Task: estimate the r2SCAN + spin-orbit coupling result for TlPbYCl6 (P-31c).
Answer: spin-orbit-induced spin splitting in the valence band 0.00 meV, valence-band spin-splitting strength αv 0.00 eV Å, CB spin splitting 0.00 meV and spin-splitting parameter α of the conduction band 0.00 eV Å

Task: estimate the r2SCAN + spin-orbit coupling result for BaTcH9 (P63/mmc).
Answer: spin-orbit-induced spin splitting in the valence band 0.00 meV, valence-band spin-splitting strength αv 0.00 eV Å, CB spin splitting 0.00 meV and spin-splitting parameter α of the conduction band 0.00 eV Å

Q: What does r2SCAN + spin-orbit coupling give for borcarite (Ca4Mg[B4O6(OH)6](CO3)2)?
A: The spin-orbit-induced spin splitting in the valence band is 0.00 meV, the valence-band spin-splitting strength αv is 0.00 eV Å, the CB spin splitting is 0.00 meV and the spin-splitting parameter α of the conduction band is 0.00 eV Å.

Q: What does r2SCAN + spin-orbit coupling give for NaAg2AlF6 (R-3)?
A: The spin-orbit-induced spin splitting in the valence band is 0.00 meV, the valence-band spin-splitting strength αv is 0.00 eV Å, the CB spin splitting is 0.00 meV and the spin-splitting parameter α of the conduction band is 0.00 eV Å.

Task: estimate the r2SCAN + spin-orbit coupling result for Na2SrZrF8 (I-4).
Answer: spin-orbit-induced spin splitting in the valence band 0.00 meV and CB spin splitting 2 meV

Task: estimate the r2SCAN + spin-orbit coupling result for Cu6WSiS8 (P63mc).
Answer: spin-orbit-induced spin splitting in the valence band 0.00 meV, valence-band spin-splitting strength αv 0.09 eV Å and CB spin splitting 36 meV

Task: estimate the r2SCAN + spin-orbit coupling result for Hg2As3Cl (C2/c).
Answer: spin-orbit-induced spin splitting in the valence band 0.00 meV, valence-band spin-splitting strength αv 0.00 eV Å, CB spin splitting 0.00 meV and spin-splitting parameter α of the conduction band 0.00 eV Å

Q: What does r2SCAN + spin-orbit coupling give for CuAuSe2S2 (P21/m)?
A: The spin-orbit-induced spin splitting in the valence band is 0.00 meV, the valence-band spin-splitting strength αv is 0.00 eV Å, the CB spin splitting is 0.00 meV and the spin-splitting parameter α of the conduction band is 0.00 eV Å.

Q: What does r2SCAN + spin-orbit coupling give for V2O5 (Pbam)?
A: The spin-orbit-induced spin splitting in the valence band is 0.00 meV, the valence-band spin-splitting strength αv is 0.00 eV Å, the CB spin splitting is 0.00 meV and the spin-splitting parameter α of the conduction band is 0.00 eV Å.

Task: estimate the r2SCAN + spin-orbit coupling result for SrCaMgSi2O7 (P21).
Answer: spin-orbit-induced spin splitting in the valence band 0.00 meV and CB spin splitting 0.00 meV

Q: What does r2SCAN + spin-orbit coupling give for NaPb2GaO6 (R3)?
A: The spin-orbit-induced spin splitting in the valence band is 4 meV, the CB spin splitting is 0.00 meV and the spin-splitting parameter α of the conduction band is 0.06 eV Å.

Task: estimate the r2SCAN + spin-orbit coupling result for BaSn2S3 (Pm).
Answer: spin-orbit-induced spin splitting in the valence band 6 meV, valence-band spin-splitting strength αv 0.29 eV Å, CB spin splitting 21 meV and spin-splitting parameter α of the conduction band 0.50 eV Å

Q: What does r2SCAN + spin-orbit coupling give for Na2LiTaSe4 (P-42m)?
A: The spin-orbit-induced spin splitting in the valence band is 0.00 meV, the CB spin splitting is 5 meV and the spin-splitting parameter α of the conduction band is 0.09 eV Å.

Task: estimate the r2SCAN + spin-orbit coupling result for C10H10N2S6Zn (C2/c).
Answer: spin-orbit-induced spin splitting in the valence band 0.00 meV, valence-band spin-splitting strength αv 0.00 eV Å, CB spin splitting 0.00 meV and spin-splitting parameter α of the conduction band 0.00 eV Å

Task: estimate the r2SCAN + spin-orbit coupling result for KBa3NbO6 (R-3c).
Answer: spin-orbit-induced spin splitting in the valence band 0.00 meV, valence-band spin-splitting strength αv 0.00 eV Å, CB spin splitting 0.00 meV and spin-splitting parameter α of the conduction band 0.00 eV Å

Task: estimate the r2SCAN + spin-orbit coupling result for thortveitite-type Cd2V2O7.
Answer: spin-orbit-induced spin splitting in the valence band 0.00 meV, valence-band spin-splitting strength αv 0.00 eV Å, CB spin splitting 0.00 meV and spin-splitting parameter α of the conduction band 0.00 eV Å

Task: estimate the r2SCAN + spin-orbit coupling result for C13H9BrF3N (P21/m).
Answer: spin-orbit-induced spin splitting in the valence band 0.00 meV, valence-band spin-splitting strength αv 0.00 eV Å, CB spin splitting 0.00 meV and spin-splitting parameter α of the conduction band 0.00 eV Å

Q: What does r2SCAN + spin-orbit coupling give for KCe2Ag3S6 (C2/m)?
A: The spin-orbit-induced spin splitting in the valence band is 0.00 meV, the valence-band spin-splitting strength αv is 0.00 eV Å, the CB spin splitting is 0.00 meV and the spin-splitting parameter α of the conduction band is 0.00 eV Å.

Task: estimate the r2SCAN + spin-orbit coupling result for C28H24N6NiO4S4 (P-1).
Answer: spin-orbit-induced spin splitting in the valence band 0.00 meV, valence-band spin-splitting strength αv 0.00 eV Å, CB spin splitting 0.00 meV and spin-splitting parameter α of the conduction band 0.00 eV Å

Task: estimate the r2SCAN + spin-orbit coupling result for Rb2KTcO4 (I-4).
Answer: spin-orbit-induced spin splitting in the valence band 15 meV, valence-band spin-splitting strength αv 0.05 eV Å and CB spin splitting 0.00 meV

Q: What does r2SCAN + spin-orbit coupling give for BiCuOS (P4/nmm)?
A: The spin-orbit-induced spin splitting in the valence band is 0.00 meV, the valence-band spin-splitting strength αv is 0.00 eV Å, the CB spin splitting is 0.00 meV and the spin-splitting parameter α of the conduction band is 0.00 eV Å.

Q: What does r2SCAN + spin-orbit coupling give for Li2SrSnSe4 (I-42m)?
A: The spin-orbit-induced spin splitting in the valence band is 0.00 meV, the valence-band spin-splitting strength αv is 0.11 eV Å and the CB spin splitting is 0.00 meV.

Q: What does r2SCAN + spin-orbit coupling give for RbTl(SeO4)2 (R-3)?
A: The spin-orbit-induced spin splitting in the valence band is 0.00 meV, the valence-band spin-splitting strength αv is 0.00 eV Å, the CB spin splitting is 0.00 meV and the spin-splitting parameter α of the conduction band is 0.00 eV Å.

Task: estimate the r2SCAN + spin-orbit coupling result for La4Se5S (Immm).
Answer: spin-orbit-induced spin splitting in the valence band 0.00 meV, valence-band spin-splitting strength αv 0.00 eV Å, CB spin splitting 0.00 meV and spin-splitting parameter α of the conduction band 0.00 eV Å

Task: estimate the r2SCAN + spin-orbit coupling result for Na2TiO2S (C2/c).
Answer: spin-orbit-induced spin splitting in the valence band 0.00 meV, valence-band spin-splitting strength αv 0.00 eV Å, CB spin splitting 0.00 meV and spin-splitting parameter α of the conduction band 0.00 eV Å

Q: What does r2SCAN + spin-orbit coupling give for LiNbSe3 (Cc)?
A: The spin-orbit-induced spin splitting in the valence band is 0.00 meV, the valence-band spin-splitting strength αv is 0.06 eV Å and the CB spin splitting is 15 meV.

Q: What does r2SCAN + spin-orbit coupling give for C16H20Br4CdN6O8 (P-1)?
A: The spin-orbit-induced spin splitting in the valence band is 0.00 meV, the valence-band spin-splitting strength αv is 0.00 eV Å, the CB spin splitting is 0.00 meV and the spin-splitting parameter α of the conduction band is 0.00 eV Å.

Q: What does r2SCAN + spin-orbit coupling give for Ba2Mg12Si7 (P-3)?
A: The spin-orbit-induced spin splitting in the valence band is 0.00 meV, the valence-band spin-splitting strength αv is 0.00 eV Å, the CB spin splitting is 0.00 meV and the spin-splitting parameter α of the conduction band is 0.00 eV Å.

Task: estimate the r2SCAN + spin-orbit coupling result for K4MgZnSn2 (C2/m).
Answer: spin-orbit-induced spin splitting in the valence band 0.00 meV, valence-band spin-splitting strength αv 0.00 eV Å, CB spin splitting 0.00 meV and spin-splitting parameter α of the conduction band 0.00 eV Å

Q: What does r2SCAN + spin-orbit coupling give for NaAc2NbO6 (P21/c)?
A: The spin-orbit-induced spin splitting in the valence band is 0.00 meV, the valence-band spin-splitting strength αv is 0.00 eV Å, the CB spin splitting is 0.00 meV and the spin-splitting parameter α of the conduction band is 0.00 eV Å.

Q: What does r2SCAN + spin-orbit coupling give for Li2BaTiS4 (I-42m)?
A: The spin-orbit-induced spin splitting in the valence band is 0.00 meV and the CB spin splitting is 0.00 meV.

Q: What does r2SCAN + spin-orbit coupling give for NaTl5I6 (C2/m)?
A: The spin-orbit-induced spin splitting in the valence band is 0.00 meV, the valence-band spin-splitting strength αv is 0.00 eV Å, the CB spin splitting is 0.00 meV and the spin-splitting parameter α of the conduction band is 0.00 eV Å.